With DFT-LDA, we obtain for the rhombohedral antimony(0001) surface (film thickness 14.7 Å) a surface energy γ of 0.38 J/m².

Experiment gives Ti (P63/mmc) a mean surface energy of 1.7 J/m². Calculations on the hexagonal close-packed titanium(11-20) surface (film thickness 10.3 Å) with MEAM (force field) yield a surface energy γ of 2.55 J/m².

With GGA-PBEsol, we obtain for the L11 NiCu(11-20) surface (film thickness 7.4 Å) a surface energy γ of 2.36 J/m².

With GGA-PBEsol, we obtain for the (110) surface of CrSi2 in I4/mmm (8.6 Å film) (remark: doubtful) a surface energy γ of 2.29 J/m².

With SevenNet-0 (machine-learned potential), we obtain for the (001) surface of LiH in Fm-3m (22.1 Å film) a surface energy γ of 0.11 J/m².

Experiment gives the (001) surface of MgO (Fm-3m) a surface energy of 1.15 J/m² ((001) face, extrapolated to 0 K). Calculations on the (001) facet of MgO (magnesium oxide) (film thickness 8.5 Å) with DFT-LDA yield a surface energy γ of 1.17 J/m².

Calculations on the MnCoS2(11-20) surface in R-3m, No. 166 (film thickness 5.3 Å) with DFT-LDA (remark: doubtful: it includes the strain energy of another functional's geometry) yield a surface energy γ of 0.79 J/m².

With GGA-PBEsol, we obtain for the FeCoO2(110) surface in P4/mmm, No. 123 (film thickness 6.3 Å) (remark: not the ground state) a surface energy γ of 0.78 J/m².

With MACE-MPA-0 (machine-learned potential), we obtain for the cubic V4GaS8(001) surface (film thickness 9.8 Å) a surface energy γ of 0.29 J/m².

Calculations on the 2H delafossite copper indium oxide(11-20) surface (film thickness 6.7 Å) with PBEsol+D3 (remark: doubtful: it includes the strain energy of another functional's geometry) yield a surface energy γ of 1.23 J/m².

With PBE+D3, we obtain for the (110) surface of chalcopyrite Ga2PAs in I-42d (5.9 Å film) (remark: doubtful: it includes the strain energy of another functional's geometry) a surface energy γ of 0.89 J/m².

Calculations on the ordered Mg0.5Zn0.5O(110) surface in P4/mmm, No. 123 (film thickness 8.4 Å) with rigid-ion Morse (force field) yield a surface energy γ of 1.05 J/m².

With GGA-PBEsol, we obtain for the (100) facet of HfTa4C5 (tetratantalum hafnium pentacarbide) in C2/m, No. 12 (film thickness 9.1 Å) a surface energy γ of 3.95 J/m².

With PET-OMat-S (machine-learned potential), we obtain for the CeFeCoP2(100) surface in I-4m2, No. 119 (film thickness 7.5 Å) a surface energy γ of 1.45 J/m².

In the lab, ZrO2 (monoclinic, P21/c) shows a mean surface energy of 1.9 J/m² (surface enthalpy, derived from experimental data). Calculations on the (100) surface of ZrO2 in C2/m (19.0 Å film) with revPBE (remark: doubtful: it includes the strain energy of another functional's geometry) yield a surface energy γ of 0.76 J/m².

With DFT-LDA, we obtain for the (100) surface of tetragonal YC2 in I4/mmm (3.6 Å film) (remark: doubtful: it includes the strain energy of another functional's geometry) a surface energy γ of 1.31 J/m².

With GGA-PBEsol, we obtain for the TiGe(0001) surface in P63/mmc, No. 194 (film thickness 7.6 Å) (remark: doubtful: it includes the strain energy of another functional's geometry) a surface energy γ of 1.36 J/m².

With r²SCAN, we obtain for the (100) facet of BPS4 (boron thiophosphate) in I-4, No. 82 (film thickness 5.3 Å) a surface energy γ of 0.50 J/m².

Calculations on the (010) facet of scotlandite (lead sulfite) (film thickness 8.1 Å) with r²SCAN yield a surface energy γ of 0.49 J/m².

Calculations on the ordered GaTe0.5Se0.5(11-20) surface in R-3m, No. 166 (film thickness 5.9 Å) with PBE+D3(BJ) (remark: doubtful: it includes the strain energy of another functional's geometry) yield a surface energy γ of 0.62 J/m².

Experiment gives Nb (Im-3m) a mean surface energy of 2.1 J/m² (high temperature, printed temperature unit doubtful). Calculations on the (110) facet of Nb (niobium) (film thickness 11.7 Å) with MACE-MPA-0 (machine-learned potential) yield a surface energy γ of 2.05 J/m².

With GGA-PBEsol, we obtain for the TiVSi4(010) surface in P21/m, No. 11 (film thickness 7.1 Å) (remark: doubtful: it includes the strain energy of another functional's geometry) a surface energy γ of 1.75 J/m².

With DFT-LDA, we obtain for the ordered Zr0.5Ti0.5Si(100) surface in Pmn21, No. 31 (film thickness 3.7 Å) a surface energy γ of 2.27 J/m².

Calculations on the stannite copper cadmium germanium selenide(100) surface in I-42m, No. 121 (film thickness 14.3 Å) with GGA-PBEsol yield a surface energy γ of 0.69 J/m².

Calculations on the ordered Ga0.8Al0.2As(11-20) surface in Cm, No. 8 (film thickness 8.1 Å) with MS2 (remark: doubtful: it includes the strain energy of another functional's geometry) yield a surface energy γ of 0.73 J/m².

Calculations on the ordered BiSbS0.5Te2.5(010) surface in Cm, No. 8 (film thickness 6.4 Å) with GGA-PBEsol yield a surface energy γ of 0.44 J/m².

With GGA-PBEsol, we obtain for the PtSeTe(11-20) surface in P3m1, No. 156 (film thickness 3.9 Å) a surface energy γ of 0.72 J/m².

Calculations on the CdSe2O5(001) surface in C2/c, No. 15 (film thickness 13.1 Å) with WC (remark: doubtful: it includes the strain energy of another functional's geometry) yield a surface energy γ of 0.24 J/m².

With MACE-MPA-0 (machine-learned potential), we obtain for the TiTaC2(11-20) surface in R-3m, No. 166 (film thickness 4.6 Å) a surface energy γ of 3.23 J/m².

Calculations on the δ-titanium hydride(111) surface (film thickness 17.9 Å) with DFT-LDA (remark: doubtful: it includes the strain energy of another functional's geometry) yield a surface energy γ of 1.85 J/m².

Calculations on the ScGaO3(100) surface in C2/m, No. 12 (film thickness 6.3 Å) with MACE-MPA-0+D3(BJ) (machine-learned potential) yield a surface energy γ of 0.78 J/m².

With r²SCAN, we obtain for the (001) facet of HfTe2 (hafnium ditelluride) in Fd-3m, No. 227 (film thickness 14.1 Å) a surface energy γ of 0.40 J/m².